Zn4SeS2Te (I-4, #82), +2% biaxial strain in the (100) plane; PBEsol; static dielectric constant: 10.5
Ga2MgSe2Te2 (C2, #5); r²SCAN+D3(BJ); static dielectric constant: 9.6
Ti2HfSiC4 (P3m1, #156), +1.6% biaxial strain in the (0001) plane, other dimensions held; r²SCAN+D3(BJ)-ATM (remark: doubtful); static dielectric constant: 22.7
ScIn2AlN4 (Cmmm); PBEsol (remark: doubtful); static dielectric constant: 80.6
K2HgSe (Fm-3m); PBEsol; static dielectric constant: 18.9
AlGaNP (Cc, #9); PBEsol; static dielectric constant: 12.5
Be2CdS2Se (Imm2, #44), -0.8% uniaxial strain along [100]; PBEsol; static dielectric constant: 9.2
Al4InP4As (R3m, #160), +2% uniaxial strain along [1-100], other dimensions held; r2SCAN; static dielectric constant: 10.3
LiNaGeF6 (P312, #149); r²SCAN+D3(BJ)-ATM; static dielectric constant: 4.7
FrLiHgSe2 (I-4m2); PBEsol (remark: doubtful); static dielectric constant: 14.1
RbCs3Fr2H6 (Cm, #8); PBEsol; static dielectric constant: 10.4
Cs3AsS3 (R3m, #160); PBEsol; static dielectric constant: 9.4
ScLaGeO5 (C2/c, #15); r2SCAN; static dielectric constant: 21.3
La2MgSiO6 (R-3, #148); r2SCAN; static dielectric constant: 24.6
InYGe2O7 (C2, #5); r2SCAN; static dielectric constant: 10.4
Ga2SiTe (I-42d, #122), -1% uniaxial strain along [001]; r2SCAN (remark: doubtful); static dielectric constant: 14.6
Cd6S5Se (P31m); r²SCAN+D3(BJ); static dielectric constant: 8.9
NaH2N (Pmmn, #59); PBEsol; static dielectric constant: 23.2
silica (Ibam, #72), -2.4% biaxial strain in the (010) plane; PBEsol; static dielectric constant: 4.7 [measured: unstrained SiO2 (amorphous, vitreous silica): static permittivity 3.8 (293 K)]
Al2MgSe3S (Cm, #8); PBEsol; static dielectric constant: 8.2
Rb2AsCl5 (I4mm, #107); PBEsol; static dielectric constant: 7.7
K2TlVSe4 (I-42m), at 1 GPa; r2SCAN; static dielectric constant: 12.9
Y2La4O9 (P-3m1, #164); PBEsol; static dielectric constant: 23.8
strontium hexafluoroplumbate (R-3, #148); r2SCAN (remark: doubtful: two programs disagree under PBEsol); static dielectric constant: 13.4